First-principles data

With transition-state theory on HSE06-D3(BJ)//r2SCAN+rVV10, we obtain for the reaction O-H* + HfCl4 → O-HfCl3* + HCl at a full inhibitor layer of (dimethylamino)trimethylsilane (bound by SiMe3(NMe2) + H* → SiC3H9* + C2H7N; 3.1 per nm²), less one molecule per cell, on hydroxylated m-HfO2(-111) (2.3 terminal OH/nm², 2.3 bridging OH/nm²) (1.31 nm² cell, gas at 10 Pa) (remark: not checked against measurements; from a constrained structure, not a true saddle; the reference layer relaxed to a lower form; with estimated vibrations) an Arrhenius activation energy of the reaction from the adsorbed state at 250 °C of 1.46 eV, a log k (base 10, k in s⁻¹) for the surface reaction from the adsorbed state at 250 °C of -0.3 and a log10 of the probability of reaction per gas-surface collision at 250 °C of 0.0.
Calculations on the reaction [C4H9S]* + HfI4 → I* + [C4H9S]HfI3 at a full inhibitor layer of butanethiol (bound by BuSH → C4H9S* + ½ H2; 6.1 per nm²) on clean (110) facet of W (1.48 nm² cell, gas at 10 Pa) with transition-state theory on r2SCAN+rVV10 (remark: not checked against measurements; an inhibitor lifts off the surface, over an unknown barrier; from a constrained structure, not a true saddle; with estimated vibrations) yield an Arrhenius activation energy of the reaction from the adsorbed state at 250 °C of 3.85 eV, a log10 of the forward prefactor in s⁻¹ at 250 °C, with the adsorbed state as the initial state of 12.1, a log k (base 10, k in s⁻¹) for the surface reaction from the adsorbed state at 250 °C of -25.0 and a log10 of the probability of reaction per gas-surface collision at 250 °C of -39.6.
Calculations on the reaction Ru(tmm)(CO)3 → Ru(tmm)(CO)2* + CO* (Ru(tmm)(CO)3 = tricarbonyl(trimethylenemethane)ruthenium) at a full inhibitor layer of octylphosphonic acid (bound by OctPO3H2 → PC8H18O3* + ½ H2; 5.0 per nm²), less one molecule per cell, on clean TiN(100) (1.78 nm² cell, gas at 10 Pa) with transition-state theory on rev-vdW-DF2//r2SCAN+rVV10 (remark: not checked against measurements; from a constrained structure, not a true saddle; its electronic state is in doubt; with estimated vibrations) yield an Arrhenius activation energy of the reaction from the adsorbed state at 250 °C of 3.64 eV and a log k (base 10, k in s⁻¹) for the surface reaction from the adsorbed state at 250 °C of -23.8.
With transition-state theory on r2SCAN+rVV10, we obtain for the reaction HfCl4 → HfCl3* + Cl* at a full inhibitor layer of 1-hexene (bound by BuCHCH2 → C6H11* + ½ H2; 4.4 per nm²), less one molecule per cell, on clean (0001) facet of Ru (1.57 nm² cell, gas at 10 Pa) (remark: not checked against measurements; from a constrained structure, not a true saddle; the inhibitors move aside, over an unknown barrier; the top may be a constrained point on the way into the layer; with estimated vibrations) an Arrhenius activation energy of the reaction from the adsorbed state at 250 °C of 0.51 eV, a log10 of the forward prefactor in s⁻¹ at 250 °C, with the adsorbed state as the initial state of 12.4, a log k (base 10, k in s⁻¹) for the surface reaction from the adsorbed state at 250 °C of 7.5, a log10 of the back-reaction rate constant in s⁻¹ at 250 °C of 1.9 and a lg(r_f / s⁻¹) per site, reverse reaction excluded, T = 250 °C of 1.1.
Calculations on the reaction RuCp2 → Ru(C5H5)* + C5H5* (opening one of the surface's Si-O bonds; RuCp2 = bis(cyclopentadienyl)ruthenium) on a-SiO2 (F coverage: 4.1 nm⁻²) (1.45 nm² cell, gas at 10 Pa) with transition-state theory on HSE06-D3(BJ)//r2SCAN+rVV10 (remark: r2SCAN+rVV10 missed its lab check on sticking probabilities; one patch of a glass that a learned potential made; the slab has a lower form) yield an Arrhenius activation energy of the reaction from the adsorbed state at 250 °C of 3.48 eV, a log k (base 10, k in s⁻¹) for the surface reaction from the adsorbed state at 250 °C of -21.0, a log10 of the back-reaction rate constant in s⁻¹ at 250 °C of 11.2 and a lg(r_f / s⁻¹) per site, reverse reaction excluded, T = 250 °C of -27.1.
Calculations on the reaction Ru(tmm)(CO)3 → Ru(tmm)(CO)2* + CO* (Ru(tmm)(CO)3 = tricarbonyl(trimethylenemethane)ruthenium) at a full inhibitor layer of aniline (bound by aniline → C6H6N* + ½ H2; 3.7 per nm²), less one molecule per cell, on clean (110) facet of Cu (1.08 nm² cell, gas at 10 Pa) with transition-state theory on r2SCAN+rVV10 (remark: not checked against measurements; the inhibitors move aside, over an unknown barrier; the top may be a constrained point on the way into the layer; with estimated vibrations) yield an Arrhenius activation energy of the reaction from the adsorbed state at 250 °C of 0.61 eV, a log10 of the forward prefactor in s⁻¹ at 250 °C, with the adsorbed state as the initial state of 12.5, a log k (base 10, k in s⁻¹) for the surface reaction from the adsorbed state at 250 °C of 6.7, a log10 of the back-reaction rate constant in s⁻¹ at 250 °C of 8.1 and a lg(r_f / s⁻¹) per site, reverse reaction excluded, T = 250 °C of 0.0.